At the PET-OMAD-S (machine-learned potential) level, Pt4RuIrSc6 [No. 12] shows an aggregate shear-wave velocity V_S of 1.557 km s⁻¹ and a θ_D^el of 205.2 K. At the SevenNet-0 (machine-learned potential) level, Ru4V3Zr [No. 229] shows an aggregate shear-wave velocity V_S of 2.008 km s⁻¹ and a θ_D^el of 276.3 K. According to HISS, BeSiP2 [No. 33] has an aggregate shear-wave velocity V_S of 5.676 km s⁻¹ and a θ_D^el of 733.0 K. According to DFT-PBEsol, PbSnGe2Si2 [No. 2] has an aggregate shear-wave velocity V_S of 2.394 km s⁻¹ and a θ_D^el of 267.4 K. At the DFT-PBEsol level, Mg2Zn3S4Se [Imm2] shows an aggregate shear-wave velocity V_S of 2.630 km s⁻¹ and a θ_D^el of 317.8 K. At the MACE-MPA-0 (machine-learned potential) level, HfCa5BaO8 [No. 71] shows an aggregate shear-wave velocity V_S of 3.577 km s⁻¹ and a θ_D^el of 469.6 K. At the DFT-PBEsol level, WTiB [No. 63] shows an aggregate shear-wave velocity V_S of 3.490 km s⁻¹ and a θ_D^el of 504.7 K. At the DFT-PBEsol level, MgCdSeTe [I212121] shows an aggregate shear-wave velocity V_S of 1.702 km s⁻¹ and a θ_D^el of 183.0 K. At the PBEsol+D3(BJ) level, Sr3SSe2 [Immm] shows an aggregate shear-wave velocity V_S of 2.731 km s⁻¹ and a θ_D^el of 297.5 K. According to DFT-PBEsol, ThAgLiTl2O4 [No. 8] has an aggregate shear-wave velocity V_S of 1.325 km s⁻¹ and a θ_D^el of 165.9 K. According to DFT-PBEsol, Al7PAs4Sb2 [No. 160] has an aggregate shear-wave velocity V_S of 3.112 km s⁻¹ and a θ_D^el of 356.5 K. According to PET-OMat-S (machine-learned potential), Cu4Zn2SiGeSe5S3 [P1] has an aggregate shear-wave velocity V_S of 2.459 km s⁻¹ and a θ_D^el of 297.6 K. According to DFT-PBEsol, Cr2YSiP [No. 107] (remark: not the ground state) has an aggregate shear-wave velocity V_S of 3.571 km s⁻¹ and a θ_D^el of 482.3 K. According to Stillinger-Weber (force field), ZnHg2CdTe4 [No. 6] has an aggregate shear-wave velocity V_S of 1.569 km s⁻¹ and a θ_D^el of 164.4 K. According to DFT-PBEsol, Co4CdInGe4 [C2/m] has an aggregate shear-wave velocity V_S of 2.286 km s⁻¹ and a θ_D^el of 311.8 K. According to MACE-MPA-0 (machine-learned potential), Al4GaIn3La2 [No. 38] has an aggregate shear-wave velocity V_S of 2.007 km s⁻¹ and a θ_D^el of 233.0 K.